DFT results

DFT-r2SCAN run on non-polar orthorhombic HfO₂ (space group Pbcn) doped with 6.25 cat.% In and charge-balanced by oxygen vacancies on 1.56% of oxygen sites, fully relaxed, single Hf₃₀In₂O₆₃ SQS (remark: not checked against measurements) finished: shortest edge of the pseudocubic cell = 4.913 Å, middle edge of the pseudocubic cell = 5.233 Å, longest edge of the pseudocubic cell = 5.738 Å
DFT (LDA) run on antipolar o-HfO₂ (Pbca) with 3.12% Mg cation substitution compensated by 1.56% vacancies on the O sublattice, fully relaxed, single Hf₃₁MgO₆₃ SQS (remark: not checked against measurements) finished: shortest edge of the pseudocubic cell = 4.947 Å, middle edge of the pseudocubic cell = 5.013 Å, longest edge of the pseudocubic cell = 5.169 Å
DFT-PBEsol run on antipolar Pbca phase of HfO₂ with 12.5% cation-site Sc and 6.25% anion-site F substitution, fully relaxed, single Hf₂₈Sc₄O₆₀F₄ SQS (remark: not checked against measurements) finished: shortest edge of the pseudocubic cell = 4.991 Å, middle edge of the pseudocubic cell = 5.058 Å, longest edge of the pseudocubic cell = 5.212 Å
DFT-r2SCAN run on polar orthorhombic (Pca21) HfO₂ with Ba on 3.12% of the cation sites and compensating vacancies on 1.56% of the O sites, epitaxial constraint: polar phase (001), biaxial strain +3%, orientation of lowest energy for this phase, 1 SQS, Hf₃₁BaO₆₃ (remark: not checked against measurements) finished: shortest edge of the pseudocubic cell = 4.977 Å, middle edge of the pseudocubic cell = 5.184 Å, longest edge of the pseudocubic cell = 5.427 Å
DFT (LDA) run on t-Hf₀.₅Zr₀.₅O₂:Al (P42/nmc) with 6.25% Al on the cation sublattice and 1.56% charge-compensating V_O on the O sublattice, epitaxial constraint: polar phase (001), biaxial strain +1%, orientation of lowest energy for this phase, 1 SQS, Hf₁₅Zr₁₅Al₂O₆₃ (remark: not checked against measurements; the tetragonal cell is distorted, and is tetragonal only on average) finished: shortest edge of the pseudocubic cell = 5.002 Å, middle edge of the pseudocubic cell = 5.027 Å, longest edge of the pseudocubic cell = 5.230 Å
DFT-PBEsol run on m-phase Hf₀.₅Zr₀.₅O₂ (P21/c) with a germanium content of 9.38% of all cations, fully relaxed, single Zr₁₅Hf₁₄Ge₃O₆₄ SQS (remark: not checked against measurements) finished: shortest edge of the pseudocubic cell = 5.089 Å, middle edge of the pseudocubic cell = 5.121 Å, longest edge of the pseudocubic cell = 5.332 Å
DFT-PBEsol run on V,N-codoped monoclinic Hf₀.₅Zr₀.₅O₂ (P21/c) with V on 12.5% of cation sites and N on 6.25% of anion sites, fully relaxed, single Hf₁₄Zr₁₄V₄O₆₀N₄ SQS (remark: not checked against measurements) finished: shortest edge of the pseudocubic cell = 5.086 Å, middle edge of the pseudocubic cell = 5.145 Å, longest edge of the pseudocubic cell = 5.308 Å
DFT-PBEsol run on antipolar orthorhombic Hf₀.₅Zr₀.₅O₂ (Pbca) with 6.25 cat.% La, 3.12 cat.% Si and charge-compensating oxygen vacancies (1.56% of O sites), fully relaxed, single Zr₁₅Hf₁₄La₂SiO₆₃ SQS (remark: not checked against measurements) finished: shortest edge of the pseudocubic cell = 5.034 Å, middle edge of the pseudocubic cell = 5.103 Å, longest edge of the pseudocubic cell = 5.237 Å
DFT (LDA) run on antipolar o-ZrO₂ (Pbca) with 3.12% Mg cation substitution compensated by 1.56% vacancies on the O sublattice, epitaxial constraint: polar phase (111), biaxial strain 0%, orientation of lowest energy for this phase, 1 SQS, Zr₃₁MgO₆₃ (remark: not checked against measurements) finished: shortest edge of the pseudocubic cell = 4.998 Å, middle edge of the pseudocubic cell = 5.040 Å, longest edge of the pseudocubic cell = 5.211 Å
DFT (LDA) run on tetragonal (P42/nmc) ZrO2 with Y on 6.25% of the cation sites and compensating vacancies on 1.56% of the O sites, with the dopants filling adjacent cation planes in turn, normal to the polar phase's c axis, stress-free, Zr30Y2O63 cell finished: shortest edge of the pseudocubic cell = 5.045 Å, middle edge of the pseudocubic cell = 5.052 Å, longest edge of the pseudocubic cell = 5.097 Å
r2SCAN+rVV10 run on antipolar orthorhombic (Pbca) Hf0.5Zr0.5O2 with Al on 12.5% of the cation sites, Ge on 6.25% of the cation sites and compensating vacancies on 3.12% of the O sites, stress-free, one quasi-random Hf13Zr13Al4Ge2O62 cell (remark: not checked against measurements) finished: shortest edge of the pseudocubic cell = 4.978 Å, middle edge of the pseudocubic cell = 5.034 Å, longest edge of the pseudocubic cell = 5.152 Å
DFT (LDA) run on tetragonal (P42/nmc) ZrO2 with Y on 3.12% of the cation sites and Nb on 3.12% of the cation sites, stress-free, one quasi-random Zr30YNbO64 cell (remark: not checked against measurements) finished: shortest edge of the pseudocubic cell = 5.035 Å, middle edge of the pseudocubic cell = 5.041 Å, longest edge of the pseudocubic cell = 5.112 Å
DFT-PBEsol run on antipolar Pbca-Hf₀.₅Zr₀.₅O₂ with 9.38% of the host cations replaced by cerium, fully relaxed, single Zr₁₅Hf₁₄Ce₃O₆₄ SQS finished: shortest edge of the pseudocubic cell = 5.052 Å, middle edge of the pseudocubic cell = 5.102 Å, longest edge of the pseudocubic cell = 5.256 Å
DFT-PBEsol run on t-HfO₂:Mg (P42/nmc) with 6.25% Mg on the cation sublattice and 3.12% charge-compensating V_O on the O sublattice, epitaxial constraint: polar phase (001), biaxial strain 0%, orientation of lowest energy for this phase, 1 SQS, Hf₃₀Mg₂O₆₂ (remark: not checked against measurements; the tetragonal cell is distorted, and is tetragonal only on average) finished: shortest edge of the pseudocubic cell = 5.023 Å, middle edge of the pseudocubic cell = 5.053 Å, longest edge of the pseudocubic cell = 5.203 Å
DFT-PBEsol run on antipolar Pbca-HfO₂ with 9.38% of the host cations replaced by cerium, fully relaxed, single Hf₂₉Ce₃O₆₄ SQS finished: shortest edge of the pseudocubic cell = 5.037 Å, middle edge of the pseudocubic cell = 5.089 Å, longest edge of the pseudocubic cell = 5.243 Å
DFT-PBEsol run on tetragonal (P42/nmc) ZrO2 with Al on 12.5% of the cation sites and W on 6.25% of the cation sites, stress-free, one quasi-random Zr26Al4W2O64 cell (remark: not checked against measurements; the tetragonal cell is distorted, and is tetragonal only on average) finished: shortest edge of the pseudocubic cell = 5.031 Å, middle edge of the pseudocubic cell = 5.046 Å, longest edge of the pseudocubic cell = 5.207 Å
DFT-PBEsol run on t-HfO₂ (space group P42/nmc) co-doped with 3.12% Al and 3.12% Gd on cation sites plus 1.56% compensating V_O per O site, fully relaxed, single Hf₃₀AlGdO₆₃ SQS (remark: not checked against measurements; the tetragonal cell is distorted, and is tetragonal only on average) finished: shortest edge of the pseudocubic cell = 5.063 Å, middle edge of the pseudocubic cell = 5.071 Å, longest edge of the pseudocubic cell = 5.179 Å
DFT-PBEsol run on non-polar orthorhombic (Pbcn) HfO2 with Si on 6.25% of the cation sites, clamped to the polar phase's (111) plane at +1% biaxial strain, in its own lowest orientation, one quasi-random Hf30Si2O64 cell (remark: not checked against measurements) finished: shortest edge of the pseudocubic cell = 4.942 Å, middle edge of the pseudocubic cell = 5.111 Å, longest edge of the pseudocubic cell = 5.495 Å
r2SCAN+rVV10 run on t-phase ZrO₂ (space group P42/nmc), lattice-matched to the polar phase's (111) plane under -2% biaxial strain, in its own preferred orientation by energy (remark: not checked against measurements) finished: shortest edge of the pseudocubic cell = 5.062 Å, middle edge of the pseudocubic cell = 5.064 Å, longest edge of the pseudocubic cell = 5.206 Å
DFT-HSE06 run on m-phase Hf₀.₅Zr₀.₅O₂ (P21/c) with a titanium content of 6.25% of all cations, fully relaxed, single Hf₁₅Zr₁₅Ti₂O₆₄ SQS (remark: not checked against measurements) finished: shortest edge of the pseudocubic cell = 5.119 Å, middle edge of the pseudocubic cell = 5.165 Å, longest edge of the pseudocubic cell = 5.304 Å
DFT-HSE06 run on m-phase HfO₂ (P21/c) containing scandium at 9.38% and phosphorus at 9.38% of all cations, fully relaxed, single Hf₂₆Sc₃P₃O₆₄ SQS (remark: not checked against measurements) finished: shortest edge of the pseudocubic cell = 5.121 Å, middle edge of the pseudocubic cell = 5.130 Å, longest edge of the pseudocubic cell = 5.339 Å
DFT-PBEsol run on m-phase ZrO₂ (P21/c), uncompensated V_O site fraction 3.12%, Zr₃₂O₆₂ cell, energetically most favorable orientation of this phase when held to the polar phase's (001) plane at +2% equibiaxial strain (remark: not checked against measurements) finished: shortest edge of the pseudocubic cell = 5.140 Å, middle edge of the pseudocubic cell = 5.153 Å, longest edge of the pseudocubic cell = 5.359 Å
r2SCAN+rVV10 run on monoclinic Hf₀.₅Zr₀.₅O₂, space group P21/c, epitaxial constraint: polar phase (111), biaxial strain +3%, orientation of lowest energy for this phase, 1 SQS, Hf₁₆Zr₁₆O₆₄ (remark: not checked against measurements) finished: shortest edge of the pseudocubic cell = 4.977 Å, middle edge of the pseudocubic cell = 5.141 Å, longest edge of the pseudocubic cell = 5.342 Å
DFT (LDA) run on antipolar Pbca-HfO₂ with 6.25% of the host cations replaced by cerium, epitaxial constraint: polar phase (001), biaxial strain -1%, orientation of lowest energy for this phase, 1 SQS, Hf₃₀Ce₂O₆₄ (remark: not checked against measurements) finished: shortest edge of the pseudocubic cell = 4.956 Å, middle edge of the pseudocubic cell = 5.056 Å, longest edge of the pseudocubic cell = 5.148 Å